[r2SCAN + transition-state theory with a kT/h prefactor] SiO2 on Si(110), Si dangling bond (backed by three Si, a centre of the Pb family) near the interface, 0.7 Å into the Si from interface 2, total charge 0, reaction: Si• + HF → Si-F + H (remark: one path at one site in one model; the released atom ends up bonded, not free; an end point may not be fully relaxed; more than one step, with one saddle converged; not checked against measurements): log10 of the zero-point-corrected reverse rate per second (at 125 °C) = 1.1, log10 of the zero-point-corrected reverse rate per second (at 400 °C) = 6.2
[hybrid DFT (HSE06)] hexagonal Rh₃Nb (P6₃/mmc) (remark: not checked against measurements): ballistic conductance per area (across the (0001) plane) = 0.799 ×10¹⁵ S/m², ballistic conductance per area (across the (10-10) plane) = 0.705 ×10¹⁵ S/m², ballistic conductance per area (across the (11-20) plane) = 0.701 ×10¹⁵ S/m², ballistic conductance per area (across the (10-11) plane) = 0.839 ×10¹⁵ S/m², ballistic conductance per area (mean over all planes) = 0.787 ×10¹⁵ S/m²
[r2SCAN-D4//ωB97X-D3(BJ)] gas-phase dissociative electron attachment e⁻ + CuCp(CO) → Cu(CO)⁻ (as loosely held pieces) + Cp (remark: not checked against measurements; a ground state's spin is unsure): thermochemical threshold energy at 0 K = 3.45 eV
[RPBE on rescaled rev-vdW-DF2 geometries] Ge in place of one Co atom 1.9 Å below the ferromagnetic Co(0001) surface (remark: the same calculation in rev-vdW-DF2 missed its lab check on pure metals): substitution energy (Ge taken from solid Ge, Co returned to ferromagnetic solid Co) = 0.05 eV, segregation energy (from the like site 4.0 Å deep, negative if this site is favored) = 0.20 eV
[rev-vdW-DF2//r2SCAN+rVV10] (101)-oriented α-cristobalite SiO₂ with 4.9 single surface silanol groups per square nanometer, etch step (*O)3HfF + HCl(g) → (*O)2HfClF···*OH (HCl adding across the Hf-O back bond; Hf in place of the reacting Si atom), periodic slab with a lateral area of 1.63 nm² (remark: not checked against measurements; a lower adsorbed state, with the proton already passed, may exist): adsorption energy before reaction (negative if bound) = -0.43 eV
[PBE0-D3(BJ)/SMD//B3LYP-D4] aqueous etch step in which H₃PO₄ plus H₃O⁺ breaks the Si-O bond of Si(OH)₃-OH, 3 additional explicit water molecules, 1 M preassociated etchant, associative pathway (remark: this method missed its lab check; in ωB97M-V/SMD it lies below a neighboring minimum, so is no barrier from that side): Gibbs energy of the first transition state relative to the separated reactants (Si-O forms, 25 °C) = 43.9 kJ/mol
[optB88-vdW//r2SCAN+rVV10] a-Si₂N₂O (NH₂: 1.7 nm⁻², OH: 3.4 nm⁻², NH: 3.4 nm⁻²), reaction N-H* + Hf(NEtMe)4 → N-Hf(NEtMe)3* + HNEtMe (Hf(NEtMe)4 = tetrakis(ethylmethylamido)hafnium), lateral cell area: 1.18 nm² (remark: not checked against measurements; its edge-sharing tetrahedra may be unusually reactive; one patch of a glass that a learned potential made; the slab has a lower form): reaction energy (from the separated reactants to the separated products) = -1.14 eV, reaction energy (from the separated reactants to the separated products, with the surface annealed) = -1.35 eV
[DFT (r2SCAN)] amorphous Si₄O₅N₂ with one added Cu atom, EF = Eg/2 above the VBM (remark: not checked against measurements; a learned potential made the glass): most stable charge state = 1 e
[rev-vdW-DF2] breakdown of SiH₂N(CH₃)₂ already adsorbed on tungsten (110) into N(CH₃)₂* and SiH₂* (remark: not checked against measurements): reaction energy (each species adsorbed separately) = -0.30 eV
[RPBE//rev-vdW-DF2] surface reaction CH₃Cl* → CH₃* + Cl* on the Si-terminated IrSi(011) surface (axes b < a < c) (remark: not checked against measurements): reaction energy (each species adsorbed separately) = -2.02 eV
[LAK on r2SCAN geometries] a-In–Ga–Zn–O with cation ratio In:Ga:Zn = 5:1:6, H atom (neighbours Zn at 1.74 Å (which has 4 O), Zn at 1.74 Å (3 O), Zn at 1.77 Å (4 O); nearest O at 2.51 and 2.59 Å) at interstitial H (charge -1; as H on metal; nearest metals Zn at 1.7 Å, Zn at 1.7 Å, Zn at 1.8 Å, In at 2.9 Å and Zn at 3.3 Å) (remark: such values missed their lab check, which had only other elements; a learned potential made the glass; usually not the lowest form at this charge; includes a lasting rearrangement of the glass): quadrupole coupling C_Q of ²H = -0.027 MHz, field-gradient asymmetry η = 0.80
[r2SCAN+rVV10] hydrogenated amorphous silicon-carbon alloy (a-SiC:H) with 42 at.% H (model composition Si₄₀C₄₄H₆₀), one triplet O2 molecule, at rest in the deepest energy well of a single cell, centered 2.24 Å from the closest atom of the undisturbed matrix, with a closest contact of 2.32 Å between O and H (remark: the glass is a bond-switching model; the search can miss sites where the gas takes an electron or reacts): harmonic wavenumber of the guest with the glass held still (highest mode) = 1540 cm-1, harmonic wavenumber of the guest with the glass held still (2nd highest mode) = 160 cm-1, harmonic wavenumber of the guest with the glass held still (3rd highest mode) = 130 cm-1, harmonic wavenumber of the guest with the glass held still (4th highest mode) = 110 cm-1, harmonic wavenumber of the guest with the glass held still (5th highest mode) = 90 cm-1, harmonic wavenumber of the guest with the glass held still (6th highest mode) = 80 cm-1